According to ωB97M-V/SMD//B3LYP-D4 with no outer waters, [Ti(C3H2O4)(OH)3(H2O)]⁻(aq) (distorted octahedral, singlet, ligand bound by 2 carboxyl O; ligand, in any protonation state: malonate) has a partial charge on Ti from IAO population analysis of 1.47 e, an intrinsic atomic orbital charge on the malonate ligand of -1.40 e, an IAO charge on the water ligand of 0.13 e, a mean IAO charge of the hydroxo ligands of -0.40 e and a highest IAO charge on any H atom of 0.429 e. According to ωB97M-V/SMD//B3LYP-D4 with no outer waters, the [Ti(C6H4O2)(OH)2(H2O)2] species in an aqueous medium (distorted octahedral, singlet, ligand bound by 2 phenolic O; ligand, in any protonation state: catecholate) has a partial charge on Ti from IAO population analysis of 1.49 e, an intrinsic atomic orbital charge on the catecholate ligand of -1.06 e, a mean q_IAO per H₂O ligand of 0.17 e, a mean IAO charge of the hydroxo ligands of -0.38 e and a highest IAO charge on any H atom of 0.442 e. According to ωB97M-V/SMD//B3LYP-D4 with no outer waters, [TiCl3(H2O)3]⁺ dissolved in water (octahedral, S = 0) has a partial charge on Ti from IAO population analysis of 1.20 e, an average IAO charge per Cl ligand of -0.30 e, a mean q_IAO per H₂O ligand of 0.24 e and a highest IAO charge on any H atom of 0.454 e. At the ωB97M-V/SMD//B3LYP-D4 with no outer waters level, aqueous [Ti(H3SiO4)(OH)2(H2O)3]⁺ (distorted octahedral, singlet, ligand bound by 1 O, protonated at O ×3; ligand, in any protonation state: silicate) shows a partial charge on Ti from IAO population analysis of 1.50 e, a q_IAO(H3SiO4 ligand) of -0.36 e, a mean q_IAO per H₂O ligand of 0.17 e, a mean IAO charge of the hydroxo ligands of -0.32 e and a highest IAO charge on any H atom of 0.444 e. At the ωB97M-V/SMD//B3LYP-D4 with no outer waters level, the [Ti(C6H5O7)(OH)(H2O)2] species in an aqueous medium (distorted octahedral, singlet, ligand bound by 1 alcohol O and 2 carboxyl O, protonated at carboxyl O; ligand, in any protonation state: citrate) shows a partial charge on Ti from IAO population analysis of 1.50 e, an intrinsic atomic orbital charge on the citrate ligand of -1.57 e, a mean q_IAO per H₂O ligand of 0.18 e, an OH ligand charge (IAO) of -0.29 e and a highest IAO charge on any H atom of 0.449 e. At the ωB97M-V/SMD//B3LYP-D4 with no outer waters level, the [TiOCl2(H2O)3] species in an aqueous medium (singlet with a distorted octahedral ligand arrangement) (remark: a structure keeps a stray imaginary mode) shows a partial charge on Ti from IAO population analysis of 1.22 e, an average IAO charge per Cl ligand of -0.53 e, a mean q_IAO per H₂O ligand of 0.15 e, an IAO charge on the oxo ligand of -0.61 e and a highest IAO charge on any H atom of 0.446 e. At the ωB97M-V/SMD//B3LYP-D4 with no outer waters level, the [Ti(HCO3)(OH)3(H2O)2] species in an aqueous medium (distorted octahedral, singlet, ligand bound by 1 O, protonated at O; ligand, in any protonation state: carbonate) shows a partial charge on Ti from IAO population analysis of 1.49 e, an intrinsic atomic orbital charge on the carbonate ligand of -0.66 e, a mean q_IAO per H₂O ligand of 0.15 e, a mean IAO charge of the hydroxo ligands of -0.38 e and a highest IAO charge on any H atom of 0.434 e.